First-principles data

compound  space group  system  experiment  theory  remark  γ_surf [J/m²]
Ir1 Si2 Ti1 (100) surface  Pmn2_1  thickness t = 3.9 Å  -  PET-MAD-S 1.6 (machine-learned potential)  -  1.6
Nb1 O4 V1 (100) surface  Imm2  thickness t = 4.0 Å  -  GGA-PBE  -  0.4
NiCu2  Immm  (100) surface, 3.7 Å film  -  r²SCAN  doubtful: it includes the strain energy of another functional's geometry  2.0
In1 Ni1 Pd1 Sb1 (100) surface  Pmn2_1  thickness t = 7.3 Å  -  GGA-PBEsol  -  1.2
C40 TaSi2  P6422  (0001) surface, 8.7 Å film  -  GGA-PBE  doubtful: it includes the strain energy of another functional's geometry  2.3
YNbO4  P2/c  (001) surface, 10.6 Å film  -  LDA  doubtful: it includes the strain energy of another functional's geometry  1.4
Hg1 Te2 Zn1 (11-20) surface  R3m  thickness t = 9.0 Å  -  PET-OMAD-S+D3(BJ) (machine-learned potential)  -  0.4
alpha-quartz silica (0001) surface  -  thickness t = 5.5 Å  SiO2 (quartz, P3121): mean surface energy = 0.78 J/m² (powder)  r²SCAN  doubtful: it includes the strain energy of another functional's geometry  2.6
As2 Au2 Sr1 (100) surface  P4/nmm  thickness t = 6.8 Å  -  GGA-PBE  doubtful: it includes the strain energy of another functional's geometry  0.6
TaMo  Cmmm  (100) surface, 9.7 Å film  -  r²SCAN  -  3.5
arsenopyrite-type RuSbTe (001) surface  P2_1/c  thickness t = 12.1 Å  -  GGA-PBEsol  -  1.1
Fe1 Mo1 P1 (010) surface  Pnma  thickness t = 5.5 Å  -  optB88-vdW  doubtful: it includes the strain energy of another functional's geometry  3.0
Ta1 W1 (100) surface  Cmmm  thickness t = 8.0 Å  -  PW91  doubtful: it includes the strain energy of another functional's geometry  3.4
Mg3Zn2O5  Immm  (001) surface, 7.5 Å film  -  PBE+D3(BJ)  doubtful: it includes the strain energy of another functional's geometry  2.6
CsKPtCl3Br3  R3m  (11-20) surface, 7.5 Å film  -  GGA-PBE  -  0.1
Al5 As4 P1 (100) surface  Imm2  thickness t = 4.0 Å  -  LDA  doubtful: it includes the strain energy of another functional's geometry  0.8
AgCuS  Cmcm  (010) surface, 10.1 Å film  -  GGA-PBEsol  -  0.4
Co1 Ni1 Si2 (010) surface  Pmc2_1  thickness t = 17.5 Å  -  GGA-PBE  -  2.9
Al1 N4 Y3 (11-20) surface  R-3m  thickness t = 8.3 Å  -  GGA-PBE  doubtful: it includes the strain energy of another functional's geometry  1.9
Cd1 Mg1 S1 Se1 (11-20) surface  R3m  thickness t = 6.2 Å  -  WC  doubtful: it includes the strain energy of another functional's geometry  0.5
sellaite (magnesium fluoride)  -  (110) surface plane, thickness t = 9.8 Å  -  GGA-PBEsol  -  0.7
Na1 Sb1 Te2 (11-20) surface  P3m1  thickness t = 15.6 Å  -  GGA-PBEsol  doubtful: the cells may differ in a second way, such as a distortion that only some of them made, so their differences needn't come from the stated change  0.1
Fe1 Mn1 Ni2 (100) surface  I-4m2  thickness t = 5.3 Å  -  GGA-PBE  -  2.1
orthorhombic chromium arsenide (010) surface  -  thickness t = 7.2 Å  -  GGA-PBE  -  1.2
TaN (tantalum nitride)  P-6m2  (11-20) surface plane, thickness t = 7.3 Å  -  r²SCAN  doubtful: it includes the strain energy of another functional's geometry  3.5
Ga4 Ge1 S8 (110) surface  C2/m  thickness t = 7.0 Å  -  PBE+D3(BJ)  doubtful: it includes the strain energy of another functional's geometry  0.2
half-Heusler ScAuSn (110) surface  -  thickness t = 6.9 Å  -  SevenNet-l3i5 (machine-learned potential)  -  0.8
TiSiO4 (titanium orthosilicate)  Cmmm  (010) surface plane, thickness t = 15.6 Å  -  PBE+U  doubtful: it includes the strain energy of another functional's geometry  1.2
Sr2HfTiO6  I4/m  (100) surface, 11.2 Å film  -  GGA-PBE  doubtful: it includes the strain energy of another functional's geometry  1.1
L11 NiCu  R-3m  (10-10) surface, 5.0 Å film  -  SevenNet-l3i5 (machine-learned potential)  -  1.8
chalcopyrite cadmium tin arsenide (110) surface  -  thickness t = 8.6 Å  -  GGA-PBEsol  -  0.5
WC-type molybdenum phosphide (11-20) surface  -  thickness t = 11.3 Å  -  GGA-PBEsol  doubtful: it includes the strain energy of another functional's geometry  2.7